DFT results

[r2SCAN] AgAlSe2 (space group P-4m2), zinc replacing silver, substituted fraction x = 1/8: cell length a = 3.995 angstrom, length of lattice vector c = 6.195 angstrom, doped-site bond distance d_avg, averaged over the 4 nearest neighbours = 2.507 angstrom, change in average atomic volume = 0.541 %
[HSE06] Sr2Ir3AgSn4 (space group P-4m2), cadmium replacing silver, substituted fraction x = 1/4: substitution energy E_sub = 0.3 eV
[HSE12s] TaWMo3S10 (space group Cm), freestanding sheet, 1L: density of electronic states g(E) within roughly 0.2 eV on either side of the Fermi level = 0.170 states/eV per atom
[r2SCAN] HfRuPtSi2 (space group I-4m2), cobalt replacing platinum, substituted fraction x = 1/5: density of electronic states g(E) within roughly 0.4 eV on either side of the Fermi level = 0.350 states/eV per atom